First-principles data

Zn5Te4Se in I-4, (132) surface
functional: r2SCAN+rVV10
E_surf: 0.5 J/m²

BaGaBO3F2 (10-12) surface in P63/m
functional: r2SCAN meta-GGA
E_surf: 0.8 J/m²